Simulation summary

Compound & Space group & Theory & Result \\
\hline
Hf3N6Sc2 & C2/m, monoclinic & r2SCAN meta-GGA & density 8.58 g/cc; energy above the lowest-energy combination of other phases 35 meV/atom; cohesive energy 7.04 eV atom⁻¹ \\
B6Hf4In2N2PbTi3 & P3m1, trigonal & r2SCAN meta-GGA & ΔHf -1.01 eV atom⁻¹ \\